- tetragonal AgCuSb(100) surface (I4/mmm, #139), 8.3 Å thick layer: DFT-r2SCAN density of states within about 0.2 eV of the Fermi energy 0.358 states/eV per atom
- Mg4CuO5 (I4/mmm), (110) surface, 6.3 Å film: HSEsol highest spin moment of any atom 0.769 μB
- cubic RuRhAlSi(110) surface (F4̄3m, #216), 6.2 Å thick layer: HSE12s theoretical energy gap 0.00 eV
- orthorhombic Ni₂MoGe₃ (Pmc2₁, #26), Bi(Ge) (next to 4 Mo and 2 Ni), 1 in every 12 substituted: DFT-r2SCAN cell parameter a 3.555 angstrom, b lattice parameter 8.983 angstrom, cell length c 5.440 angstrom, average nearest-neighbor distance at the 6-coordinate dopant site 2.640 angstrom, change in average atomic volume 3.163 %
- monoclinic ScIn₄GaN₆ (Cm, #8), S(N) (site 5 of 6), 1 in every 18 substituted: r2SCAN+rVV10 theoretical largest energy gap near the Fermi level 0.918 eV, theoretical E_LUMO − E_HOMO 0.000 eV
- AgHS (C2/m), neutral H vacancy, 24-atom cell, from the pure elements: DFT (LDA) (remark: doubtful: it includes the strain energy of another functional's geometry) formation enthalpy 1.11 eV
- hexagonal PdCu₆Zn (P6̄m2, #187), Ag(Zn), 1 in every 6 substituted: DFT-HSE06 energy of substitution 0.47 eV
- orthorhombic Sn₃Ge₃Si₄ (Imm2, #44): DFT-PBEsol (remark: doubtful: it relaxed to a cell whose proportions differ from the given one's by over 8%) ΔE_mix vs. Imm2 Ge₃Si₂ and Imm2 Sn₃Si₂ 24.34 meV atom⁻¹